First-principles data

- gas-phase reaction SnMe3(OtBu) → SnMe3(OH) + Me2C=CH2: r2SCAN-D4//PBE0-D3(BJ) (remark: not checked against measurements) ΔH_rxn at 298 K 61.5 kJ/mol